PBEsol predicts that the trigonal Zn$_{4}$SSe$_{2}$Te (11-20) surface (space group P3m1, no. 156) (8.2-Å-thick slab) has an ionization potential of 5.63 eV.

RPBE gives a two-dimensional (2D) nanosheet of monoclinic W$_{2}$Se$_{3}$S (space group Cm, no. 8) (2-layer) (remark: doubtful) an ionization potential of 5.16 eV.

LDA gives the rhombohedral Cd$_{3}$Zn$_{2}$S$_{3}$Se$_{2}$ (11-20) surface (space group R3m, no. 160) (6.1-Å-thick slab) an ionization potential of 6.05 eV.

LDA predicts that the (11-20) surface of SnGe (space group R-3m) (6.4 Å film, hydrogen-capped) has an ionization potential of 4.79 eV.

r²SCAN predicts that the orthorhombic SiGe (100) surface (space group Iba2, no. 45) (6.8 Å film with H-terminated surfaces) has an ionization potential of 4.38 eV.

PW91 predicts that a two-dimensional (2D) nanosheet of BiSc$_{2}$SbTe$_{6}$ (remark: doubtful) has an ionization potential of 5.27 eV.

PBEsol predicts that the tetragonal SnGeO$_{4}$ (001) surface (space group P-42$_{1}$m, no. 113) (18.3-Å-thick slab) has an ionization potential of 5.83 eV.

r²SCAN gives the trigonal SrMg$_{2}$N$_{2}$ (11-20) surface (space group P-3m1, no. 164) (7.3-Å-thick slab) an ionization potential of 3.43 eV.

PBE gives the (001) surface of rutile HfO2 (space group P42/mnm) (8.1 Å film) an ionization potential of 5.21 eV.

PBEsol gives a sheet of MgSnGe4O6 (remark: doubtful) an ionization potential of 5.34 eV.

PBE+D3(BJ) predicts that the (11-20) surface of GeSi2C2Sn (space group P3m1) (3.5 Å film) has an ionization potential of 4.77 eV.

LDA gives the zinc blende CdSe (110) surface (8.8-Å-thick slab) an ionization potential of 5.90 eV. Measurements on CdSe (phase not stated) find an ionisation energy of 6.62 eV (single crystal, (110) face, 1x1 surface).